Simulation summary

freestanding HfO2 membrane with (100) faces and 8 cation layers, derived from the tetragonal P42/nmc polymorph, indexed on a 3.6 × 3.6 × 5.2 Å cell, with 3 × (O added as a peroxide) on each face per 37 Å² cell
functional: one-shot HSE06 on r2SCAN+rVV10 orbitals and geometries
remark: not checked against measurements; it may have no barrier to the lower form; only metastable; the k-mesh can miss a band edge
surface ionization potential on the side where the vacuum level lies higher: 8.49 eV
ionisation potential referenced to the lower of the two faces' vacuum levels: 8.08 eV
electron affinity (EA) at the higher-vacuum-level face: 3.80 eV
electron affinity of the surface with the lower vacuum level: 3.40 eV
calculated band-gap energy (counting any surface states): 4.68 eV

a free-standing (100) film of 4 cation layers cut from monoclinic (P21/c) Hf0.5Zr0.5O2, Hf and Zr in alternate planes, bare
functional: HSE06 on r2SCAN+rVV10 geometries
remark: this method missed its lab check; the k-mesh can miss a band edge
ionisation potential from the bulk valence band maximum averaged over the two faces: 8.58 eV

freestanding ZrO2 membrane with (101) faces and 5 cation layers, derived from the tetragonal P42/nmc polymorph, indexed on a 3.6 × 3.6 × 5.2 Å cell, with 5 H2O taken up on each face per 45 Å² cell
functional: r2SCAN+rVV10
remark: the same calculation in HSE06 missed its lab check; some molecules are loosely bound and turn easily; sensitive to the arrangement of H; the k-mesh can miss a band edge
ionization energy (IE) from the bulk VBM to the higher of the two faces' vacuum levels: 6.59 eV
ionization energy from the bulk VBM at the surface with the lower vacuum level: 5.38 eV